{"formula": "Al2MgTe2Se2", "sg": "P1, triclinic", "xc": "r2SCAN+rVV10 and r2SCAN", "remark": "signs depend on the cell's orientation", "piezoelectric strain coefficient (d11) [pC/N]": 0.5, "piezoelectric strain coefficient (d12) [pC/N]": -0.6, "piezoelectric strain coefficient (d13) [pC/N]": 0.5, "piezoelectric strain coefficient (d14) [pC/N]": -4.4, "piezoelectric strain coefficient (d15) [pC/N]": -0.6, "piezoelectric strain coefficient (d16) [pC/N]": 0.5}
{"formula": "GaPO3Se", "sg": "P1, triclinic", "xc": "r2SCAN", "remark": "signs depend on the cell's orientation", "piezoelectric strain coefficient (d11) [pC/N]": -0.8, "piezoelectric strain coefficient (d12) [pC/N]": -0.5, "piezoelectric strain coefficient (d13) [pC/N]": -2.1, "piezoelectric strain coefficient (d14) [pC/N]": 3.0, "piezoelectric strain coefficient (d15) [pC/N]": 0.5, "piezoelectric strain coefficient (d16) [pC/N]": 1.7}
{"formula": "TiS2O8", "sg": "R3, rhombohedral", "xc": "r2SCAN", "remark": "signs depend on the cell's orientation", "piezoelectric strain coefficient (d11) [pC/N]": 2.8, "piezoelectric strain coefficient (d14) [pC/N]": -6.2, "piezoelectric strain coefficient (d15) [pC/N]": 2.5, "piezoelectric strain coefficient (d22) [pC/N]": -2.8, "piezoelectric strain coefficient (d31) [pC/N]": -2.8, "piezoelectric strain coefficient (d33) [pC/N]": 5.2}
{"formula": "Ta2ZnO6", "sg": "P321, trigonal", "xc": "r2SCAN", "remark": "signs depend on the cell's orientation", "piezoelectric strain coefficient (d11) [pC/N]": 0.8, "piezoelectric strain coefficient (d14) [pC/N]": 5.3}
{"formula": "NiBiO3", "sg": "R3, rhombohedral", "xc": "r2SCAN+U and HSE06", "remark": "signs depend on the cell's orientation", "piezoelectric strain coefficient (d11) [pC/N]": 1.2, "piezoelectric strain coefficient (d14) [pC/N]": -2.4, "piezoelectric strain coefficient (d15) [pC/N]": -3.2, "piezoelectric strain coefficient (d22) [pC/N]": -2.0, "piezoelectric strain coefficient (d31) [pC/N]": 0.5, "piezoelectric strain coefficient (d33) [pC/N]": 4.9}
{"formula": "RhSi3P2", "sg": "P1, triclinic", "xc": "r2SCAN", "remark": "signs depend on the cell's orientation", "piezoelectric strain coefficient (d11) [pC/N]": -0.4, "piezoelectric strain coefficient (d12) [pC/N]": -0.1, "piezoelectric strain coefficient (d13) [pC/N]": 0.1, "piezoelectric strain coefficient (d14) [pC/N]": 0.1, "piezoelectric strain coefficient (d15) [pC/N]": -0.2, "piezoelectric strain coefficient (d16) [pC/N]": -0.3}
{"formula": "TaCu3TeS3", "sg": "R3m, rhombohedral", "xc": "r2SCAN", "remark": "signs depend on the cell's orientation", "piezoelectric strain coefficient (d15) [pC/N]": -2.6, "piezoelectric strain coefficient (d22) [pC/N]": -2.4, "piezoelectric strain coefficient (d31) [pC/N]": -1.7, "piezoelectric strain coefficient (d33) [pC/N]": 1.1}
{"formula": "InK6Te4Cl", "sg": "P6_3mc, hexagonal", "xc": "r2SCAN+rVV10 and r2SCAN", "remark": "signs depend on the cell's orientation", "piezoelectric strain coefficient (d15) [pC/N]": -6.5, "piezoelectric strain coefficient (d31) [pC/N]": 6.6, "piezoelectric strain coefficient (d33) [pC/N]": -27.7}
{"formula": "InTe", "sg": "P-6m2, hexagonal", "xc": "r2SCAN+rVV10 and r2SCAN", "remark": "signs depend on the cell's orientation", "piezoelectric strain coefficient (d22) [pC/N]": 0.2}
{"formula": "La2O4", "sg": "Amm2, orthorhombic", "xc": "r2SCAN", "remark": "signs depend on the cell's orientation", "piezoelectric strain coefficient (d15) [pC/N]": 8.6, "piezoelectric strain coefficient (d24) [pC/N]": 17.8, "piezoelectric strain coefficient (d31) [pC/N]": 1.7, "piezoelectric strain coefficient (d32) [pC/N]": 1.7, "piezoelectric strain coefficient (d33) [pC/N]": 2.3}
{"formula": "ZrHfS6", "sg": "Pm, monoclinic", "xc": "r2SCAN+rVV10 and r2SCAN", "remark": "signs depend on the cell's orientation", "piezoelectric strain coefficient (d31) [pC/N]": 0.0, "piezoelectric strain coefficient (d32) [pC/N]": -0.1, "piezoelectric strain coefficient (d33) [pC/N]": 0.5, "piezoelectric strain coefficient (d35) [pC/N]": -0.3}
{"formula": "Ba5Re3O15Br", "sg": "P63cm", "xc": "r2SCAN", "remark": "signs depend on the cell's orientation", "piezoelectric strain coefficient (d15) [pC/N]": -10.4, "piezoelectric strain coefficient (d31) [pC/N]": 2.8, "piezoelectric strain coefficient (d33) [pC/N]": -7.8}
{"formula": "Zn2InTaN4", "sg": "Pmn21", "xc": "r2SCAN", "remark": "signs depend on the cell's orientation", "piezoelectric strain coefficient (d15) [pC/N]": -3.0, "piezoelectric strain coefficient (d24) [pC/N]": -5.4, "piezoelectric strain coefficient (d31) [pC/N]": -2.5, "piezoelectric strain coefficient (d32) [pC/N]": -2.6, "piezoelectric strain coefficient (d33) [pC/N]": 5.6}
{"formula": "In2MgGeN4", "sg": "I-42m, tetragonal", "xc": "r2SCAN", "remark": "signs depend on the cell's orientation", "piezoelectric strain coefficient (d14) [pC/N]": -5.3, "piezoelectric strain coefficient (d36) [pC/N]": -7.4}
{"formula": "In2BaTe4", "sg": "I422, tetragonal", "xc": "r2SCAN+rVV10 and r2SCAN", "remark": "signs depend on the cell's orientation", "piezoelectric strain coefficient (d14) [pC/N]": 7.2}
{"formula": "Ca3ZnAl4O10", "sg": "Pca21", "xc": "r2SCAN", "remark": "signs depend on the cell's orientation", "piezoelectric strain coefficient (d15) [pC/N]": -1.5, "piezoelectric strain coefficient (d24) [pC/N]": -0.9, "piezoelectric strain coefficient (d31) [pC/N]": -0.7, "piezoelectric strain coefficient (d32) [pC/N]": -0.3, "piezoelectric strain coefficient (d33) [pC/N]": 0.2}